Calculated properties

tin lead silicide SnPbSi₂ [No. 160] / PET-OMat-S (machine-learned potential) / elastic constant C44 11.72 GPa / highest zone-centre vibration of the computed cell 416.5 cm⁻¹ / Poisson's ratio (Hill average) 0.364 / longitudinal speed of sound in a polycrystal 3.324 km/s / transverse speed of sound in a polycrystal 1.539 km/s / elastic Debye temperature 167.8 K